## gas-phase dissociation ScH(tBu)2⁻ (rearranged) → ScH(tBu)⁻ + tBu
ωB97M-V//ωB97X-D3(BJ) results
remark: not checked against measurements; spin-contaminated
0 K dissociation energy: 2.40 eV

## gas-phase dissociation ScCl2(NMe2)⁺ → ScCl2⁺ + NMe2
ωB97M-V//ωB97X-D3(BJ) results
remark: not checked against measurements
0 K dissociation energy: 2.75 eV

## gas-phase dissociation P(OH)(OiPr)2⁺ → P(OiPr)2 + OH⁺
ωB97M-V//ωB97X-D3(BJ) results
remark: not checked against measurements
0 K dissociation energy: 9.49 eV

## the gas-phase dissociation Mo(NCMe)2⁺ (rearranged) → Mo(NCMe) + MeCN⁺, NCMe: acetonitrile
ωB97M-V//ωB97X-D3(BJ) results
remark: not checked against measurements; unsure, as CCSD(T) disagrees
0 K dissociation energy: 8.46 eV

## gas-phase reaction LaCl2(NiPr2)⁻ → LaCl(NiPr2) + Cl⁻
ωB97M-V//ωB97X-D3(BJ) results
remark: not checked against measurements
0 K dissociation energy: 2.67 eV

## gas-phase dissociation WCl5(NHtBu)⁺ → WCl5 + NHtBu⁺ (rearranged)
ωB97M-V//ωB97X-D3(BJ) results
remark: not checked against measurements; the ion is at best metastable
0 K dissociation energy: -1.91 eV

## gas-phase dissociation GaMe(NMe2)2⁺ → GaMe(NMe2) + NMe2⁺ (rearranged)
ωB97M-V//ωB97X-D3(BJ) results
remark: not checked against measurements
0 K dissociation energy: 1.67 eV

## unimolecular decomposition of the isolated, weakly bound SnF4(C2H4)⁻ complex to SnF4⁻ and C2H4
ωB97M-V//ωB97X-D3(BJ) results
remark: not checked against measurements
0 K dissociation energy: 0.12 eV